Computed values

the reaction MoOCl3* → MoOCl2* + Cl* on Mo(110) precovered with 10.7 NH per nm², 1.12 nm² cell
functional: harmonic transition-state theory on rev-vdW-DF2
remark: this method missed its lab check on clean surfaces' barriers; the layer rearranges into a higher form than its reference, and a lower one may exist; may be too fast, as any rise to the separated fragments isn't counted
log10(reaction probability per collision from the gas) at 300 °C, site blocking by the layer ignored: 0.0

reaction Rh(EtCp)(cod)* → Rh(cod)* + (EtCp)* on Rh(111) precovered with 1.3 (EtCp) per nm², 1.57 nm² cell, cod: 1,5-cyclooctadiene
functional: harmonic transition-state theory on r2SCAN+rVV10//rev-vdW-DF2
remark: the same calculation in rev-vdW-DF2 missed its lab check on clean surfaces' barriers; the energy of spin polarization is rev-vdW-DF2's; the path may rise further; any barrier to entering the layer is left out; only an estimate, as no saddle converged; the slab's lower magnetic state isn't used; may be too fast, as any rise to the separated fragments isn't counted
log10(reaction probability per collision from the gas) at 300 °C, site blocking by the layer ignored: 0.0

surface reaction SiHCl$_{3}$_ad → SiCl$_{3}$_ad + H_ad on Si-terminated MoSi$_{2}$(112) (tetragonal phase) in the presence of 14.5 coadsorbed F per nm², slab cell with a surface area of 1.24 nm²
functional: harmonic transition-state theory on r2SCAN+rVV10//rev-vdW-DF2
remark: the same calculation in rev-vdW-DF2 missed its lab check on clean surfaces' barriers; the layer has a lower arrangement that the search missed; the surface itself rearranges; the layer rearranges into a higher form than its reference, and a lower one may exist; may include a further rebuilding of the surface; may be too fast, as any rise to the separated fragments isn't counted
log10(reaction probability per collision from the gas) at 300 °C, site blocking by the layer ignored: -14.1

the reaction HCOOH* → COOH* + H* on Ru(10-15) precovered with 2.2 tmm per nm², 1.35 nm² cell, tmm: trimethylenemethane
functional: harmonic transition-state theory on r2SCAN+rVV10//rev-vdW-DF2
remark: the same calculation in rev-vdW-DF2 missed its lab check on clean surfaces' barriers; the layer has a lower arrangement that the search missed; the barrier may be too high, as the path starts above the reactants' lowest state; counts from the reactant's rearranged layer; the top may be too high, as its layer is in a higher form than the reactant's; the search may have missed a lower arrangement of the layer; any barrier to entering the layer is left out
log10(reaction probability per collision from the gas) at 300 °C, site blocking by the layer ignored: 0.0

hydrogen loss from adsorbed CH$_{3}$OH (CH$_{3}$OH* → CH$_{2}$OH* + H*) on the Ir(111) slab carrying 1.9 preadsorbed C5H4Me groups per nm², slab cell with a surface area of 1.61 nm²
functional: harmonic transition-state theory on r2SCAN+rVV10//rev-vdW-DF2
remark: the same calculation in rev-vdW-DF2 missed its lab check on clean surfaces' barriers; any barrier to entering the layer is left out
log10(reaction probability per collision from the gas) at 300 °C, site blocking by the layer ignored: -3.5